Ge2SbTe2I3 (space group Cmcm) was studied in rev-vdW-DF2, where its theoretical density equals 5.762 g/cm³, its mean nearest-neighbor separation equals 2.960 Å, its unit cell dimension a equals 4.299 Å, its lattice parameter b equals 13.26 Å, its c lattice constant equals 18.26 Å and its avg. NN distance at the Te site (4 neighbors) equals 2.951 Å.
GaLiCs2I6 (space group P4/mmm) was studied in PBE+D3(BJ), where its theoretical energy band gap equals 0.00 eV.